First-principles data

formula, case, functional, remark, result
splitting of adsorbed H2 into 2 adsorbed hydrogen atoms on the ruthenium (0001) surface bearing 1.9 acetylacetonate groups per square nanometer, "1.59 nm² cell, acac: acetylacetonate", harmonic transition-state theory on rev-vdW-DF2, this method missed its lab check on clean surfaces' barriers; an adsorbed state may be short-lived, log₁₀ of the forward rate constant k_f (s⁻¹) at 200 °C 12.3; log₁₀ of the forward rate constant k_f (s⁻¹) at 300 °C 12.5; log₁₀ of the forward rate constant k_f (s⁻¹) at 400 °C 12.7
bond scission of adsorbed NHN that gives NH* and N* on molybdenum (110), -, harmonic transition-state theory on rev-vdW-DF2, this method missed its lab check on barriers, "log₁₀ of the forward rate constant k_f (s⁻¹) at 200 °C 10.2; log₁₀ of the forward rate constant k_f (s⁻¹) at 300 °C 10.8; log₁₀ of the forward rate constant k_f (s⁻¹) at 400 °C 11.2; 300 °C reverse rate constant per site at unit coverages, log10(k/s⁻¹) -8.6"
dissociation of adsorbed EtCpH into adsorbed EtCp and H on Rh(111), EtCpH: 1-ethylcyclopentadiene, harmonic transition-state theory on rev-vdW-DF2, this method missed its lab check on barriers, "log₁₀ of the forward rate constant k_f (s⁻¹) at 200 °C 11.1; log₁₀ of the forward rate constant k_f (s⁻¹) at 300 °C 11.5; log₁₀ of the forward rate constant k_f (s⁻¹) at 400 °C 11.8; 300 °C reverse rate constant per site at unit coverages, log10(k/s⁻¹) 5.0; log10 of the reactive sticking coefficient at 300 °C 0.0"
CCH2CHC* + O* → CCHCHC* + OH* on Ir(111), -, harmonic transition-state theory on RPBE//rev-vdW-DF2, -, "log10(k_f/s⁻¹) at 200 °C, per site at unit coverages -1.8; log10(k_f/s⁻¹) at 300 °C, per site at unit coverages 0.9; log10(k_f/s⁻¹) at 400 °C, per site at unit coverages 2.8; 300 °C reverse rate constant per site at unit coverages, log10(k/s⁻¹) 2.1"